DFT results

## In₀.₉₃₇₅Al₀.₀₆₂₅As₀.₈₇₅Sb₀.₁₂₅/In₀.₉₃₇₅Al₀.₀₆₂₅As₀.₇₅Sb₀.₂₅ (substrate: GaSb(001))
HSE06 with spin–orbit coupling results
conduction band offset ΔEc (positive if lower in the first layer): 0.0509 eV
valence band offset ΔEv (positive if lower in the second layer): -0.126 eV
theoretical band gap of the first layer: 0.250 eV
theoretical band gap of the second layer: 0.175 eV

## I4/mmm Ba4Sb2O(001) on Fm-3m BaSe(100)
r²SCAN+rVV10 results
separation work: 0.386 J m⁻²
minimum interfacial distance: 3.43 Å
interfacial dipole shift: 0.0530 eV

## monolayer PdS2 on Pb(111)
r²SCAN+rVV10 results
unrelaxed work of adhesion: 0.457 J m⁻²
vertical separation dz at the interface: 2.98 Å
work function Φ of the contact: 3.82 eV
vacuum level shift on adding the 2D layer: 0.593 eV

## Zr₂Si on top of SiGe(110)
r²SCAN with HSE06 band edges results
φBn: 0.600 eV
φBp: 0.434 eV

## Fdd2 Sr3P4(100) on Pnma LaLuO3(100)
r²SCAN+rVV10 with HSE06 band edges results
valence band offset ΔEv (positive if lower in the substrate): 3.18 eV
conduction band offset ΔEc (positive if lower in the substrate): -1.88 eV

## MoSeS on WTeS
r²SCAN+rVV10 results
binding energy between the layers: 17.7 meV/Å^2
interfacial distance: 3.35 Å
dipole-induced potential step at the interface: 0.0231 eV

## Fm-3m ScAs(100) on I4/mmm Sr2TiO4(001), fit 2
r²SCAN+rVV10 results
minimum interfacial distance: 1.97 Å
interfacial dipole shift: 2.66 eV

## GaN/In₀.₀₆₂₅Al₀.₂₅Ga₀.₆₈₇₅N (substrate: GaN(101̄0))
HSE06 with spin–orbit coupling results
conduction band offset ΔEc (positive if lower in the first layer): 0.0947 eV
theoretical band gap of the first layer: 3.22 eV
theoretical band gap of the second layer: 3.46 eV

## monoclinic NdS₂(100)/cubic GeTe(100) heterointerface
r²SCAN+rVV10 with HSE06 band edges results
remark: 4f levels left out
valence band offset ΔEv (positive if lower in the substrate): -1.63 eV
conduction band offset ΔEc (positive if lower in the substrate): -0.896 eV

## cubic CsH(111) covered by orthorhombic SnS(100)
r²SCAN+rVV10 results
separation work: 0.201 J m⁻²
minimum interfacial distance: 3.70 Å
interfacial dipole shift: 1.36 eV

## monoclinic AlGa₃N₄(010) [wurtzite (11-20)] covered by hexagonal ZnO(112̄0)
r²SCAN+rVV10 results
separation work: 3.75 J m⁻²
minimum interfacial distance: 1.82 Å
interfacial dipole shift: -0.189 eV

## AlZnSbTe [No. 160], (112̄0) surface plane
r²SCAN results
γ_surf: 0.48 J m⁻²

## rhombohedral KSmS₂(101̄4) covered by tetragonal CdZnTe₂(112) [zincblende (110)]
r²SCAN+rVV10 results
separation work: 0.407 J m⁻²
minimum interfacial distance: 2.60 Å
interfacial dipole shift: 0.996 eV

## Pnna GeAsSe(001) on C2/c LuNbO4(010)
r²SCAN+rVV10 results
separation work: 0.411 J m⁻²
minimum interfacial distance: 3.01 Å
interfacial dipole shift: -0.330 eV

## monoclinic Ta₂Se₃(101̄) covered by fcc Pb(110)
r²SCAN+rVV10 results
separation work: 0.598 J m⁻²
minimum interfacial distance: 3.07 Å
work function of the film minus that of the substrate: -0.752 eV

## AlGaSb (6.25% Al)/GaSb (substrate: InAs(001))
HSE06 with spin–orbit coupling results
conduction band offset ΔEc (positive if lower in the first layer): -0.0148 eV
valence band offset ΔEv (positive if lower in the second layer): -0.0267 eV
theoretical band gap of the first layer: 0.652 eV
theoretical band gap of the second layer: 0.610 eV

## Fm-3m Cu(100) on Cmc21 Bi2SiO5(100)
r²SCAN+rVV10 with HSE06 band edges results
remark: this method failed a lab check: a barrier's change between two metals on one substrate
φBn: 0.936 eV
φBp: 2.80 eV

## Mo0.75W0.25Te2 on SnS2
r²SCAN+rVV10 with HSE06 band edges results
remark: unreliable, as it has next to no gap; this method failed a lab check: barrier for holes
valence band offset ΔEv (positive if lower in the top layer): -2.30 eV

## rhombohedral RbTmO₂(0001) covered by cubic CaO(100)
r²SCAN+rVV10 results
separation work: 0.164 J m⁻²
minimum interfacial distance: 3.58 Å
interfacial dipole shift: 0.198 eV

## orthorhombic P(010) covered by cubic NaF(100)
r²SCAN+rVV10 results
separation work: 0.265 J m⁻²
minimum interfacial distance: 3.16 Å
interfacial dipole shift: -0.289 eV

## zinc titanium nitride [No. 156]
HISS results
theoretical electronic band gap at the HISS level: 2.66 eV
theoretical Eg^dir − Eg (HISS): 0.36 eV

## orthorhombic PdF₄(100) covered by hexagonal MoN(112̄0)
r²SCAN+rVV10 results
minimum interfacial distance: 1.99 Å
interfacial dipole shift: -6.09 eV

## Pnma GeSe(001) on F-43m CdSe(110)
r²SCAN+rVV10 results
separation work: 0.273 J m⁻²
minimum interfacial distance: 2.64 Å
interfacial dipole shift: -0.0996 eV

## Fm-3m Co2MnGe(110) on P-4m2 InGaP2(100) [zincblende (110)]
r²SCAN+rVV10 with HSE06 band edges results
remark: this method failed a lab check: a barrier's change between two metals on one substrate
φBn: 0.430 eV
φBp: 1.35 eV

## P-4m2 InGaSb2(100) [zincblende (110)] on I-42d AgGaTe2(101)
r²SCAN+rVV10 results
separation work: 0.553 J m⁻²
minimum interfacial distance: 2.64 Å
interfacial dipole shift: -0.279 eV

## β-Lu₂Si₂O₇(110) covered by hexagonal Mg(0001)
r²SCAN+rVV10 results
remark: this method failed a lab check: work of separation
separation work: 0.722 J m⁻²

## hexagonal AuSn(101̄1) on a monoclinic V₂O₅(001) substrate
r²SCAN+rVV10 with HSE06 band edges results
remark: this method failed a lab check: a barrier's change between two metals on one substrate
φBn: 0.315 eV
φBp: 2.52 eV

## F-43m GaN(110) on P213 FeSi(110)
r²SCAN+rVV10 with HSE06 band edges results
valence band offset ΔEv (positive if lower in the substrate): -1.70 eV
conduction band offset ΔEc (positive if lower in the substrate): -0.153 eV

## hexagonal NdGa₂(101̄2) covered by L12 ScRh₃(100)
r²SCAN+rVV10 results
separation work: 3.69 J m⁻²
minimum interfacial distance: 2.42 Å
work function of the film minus that of the substrate: 0.704 eV

## C2/m TaTe2(20-1) on Cmc21 Zn2PN3(100), fit 2
r²SCAN+rVV10 with HSE06 band edges results
remark: this method failed a lab check: a barrier's change between two metals on one substrate
φBn: 3.26 eV
φBp: 0.951 eV

## tetragonal SnO(001)/tetragonal Ga₂AsP(112) [zincblende (110)] heterointerface, fit 4
r²SCAN+rVV10 with HSE06 band edges results
valence band offset ΔEv (positive if lower in the substrate): 0.718 eV
conduction band offset ΔEc (positive if lower in the substrate): -0.800 eV

## P42/nmc ZrO2(001) on P21/c Sr2B2O5(101), fit 3
r²SCAN+rVV10 with HSE06 band edges results
valence band offset ΔEv (positive if lower in the substrate): -2.30 eV
conduction band offset ΔEc (positive if lower in the substrate): -2.78 eV